DFT results

Formula & Space group & Case & Theory & Remark & Isotropic ²⁹Si hyperfine coupling a [MHz] & Axial ²⁹Si hyperfine coupling b (A∥ = a + 2b) [MHz] \\
\hline
elemental silicon & - & Ge-vacancy complex (Ge_Si–V_Si), charge -1, spin 3/2, about C3v symmetry, nucleus: Si with 4 Si at 2.36 to 2.37 Å, 2.36 Å from the atom with the most spin, mean of 6 alike & PBEsol on HSE06 geometries & the ground state is unsure; the isotropic part lacks core polarization & -3.13 & -1.33 \\
quartz (silicon(IV) oxide) & P3_221 & F substitutional on O next to an O vacancy (F_O–V_O), charge 0, spin 1/2, about C1 symmetry, nucleus: Si with 2 O at 1.65 Å and 1 Si at 2.40 Å, part of the defect and with the most spin & DD-PBE0 on HSE06 geometries & the isotropic part lacks core polarization & -632 & -69.5 \\
beta-trisilicon tetranitride & - & Cr substitutional on Si (Cr_Si), charge 0, spin 1, about Cs symmetry, nucleus: Si with 4 N at 1.73 to 1.74 Å, 2.98 Å from the atom with the most spin & DD-PBE0 on HSE06 geometries & the isotropic part lacks core polarization & -10.3 & -1.00 \\
zinc-blende carborundum & - & interstitial N (N_i), 3C polytype, charge +2, spin 1/2, about C2v symmetry, nucleus: Si with 4 C at 1.84 to 1.89 Å, 2.65 Å from the atom with the most spin, mean of 2 alike & DD-PBE0 on HSE06 geometries & the isotropic part lacks core polarization & -43.4 & -14.1 \\
sinoite (disilicon dinitride oxide) & - & B substitutional on Si (B_Si), charge +1, spin 1, about C1 symmetry, nucleus: Si with 1 O at 1.60 Å and 3 N at 1.70 to 1.82 Å, 1.82 Å from the atom with the most spin & DFT-HSE06 & the isotropic part lacks core polarization & 13.5 & 0.22 \\
zinc-blende SiGe & F-43m & interstitial F, an ordered alloy, charge 0, spin 1/2, about Cs symmetry, nucleus: Si with 4 Ge at 2.36 to 2.40 Å, 2.36 Å from the atom with the most spin, mean of 3 alike & PBEsol on HSE06 geometries & this charge is never the stable one; the isotropic part lacks core polarization & -68.7 & -2.48 \\